Calculated properties

[r2SCAN] Ti5MoC3N3 (P3m1): density of states within about 0.4 eV of the Fermi level = 0.343 states/eV per atom
[r2SCAN+D3(BJ)] Mo3S5Se (P3m1): lattice constant a = 3.192 Å, lattice constant c = 18.60 Å, density = 5.331 g/cm³, mean distance to the nearest neighbour = 2.415 Å
[HSE06] CoPdNi2 (R3m), under biaxial strain of +1.2% in the (0001) plane: net moment = 1.01 μB per atom
[PBEsol] Al6P2AsSb3 (P3m1), under biaxial strain of +1.5% in the (11-20) plane (remark: doubtful: the gap is so narrow that the bands may be crossed or inverted): calculated band gap = 0.12 eV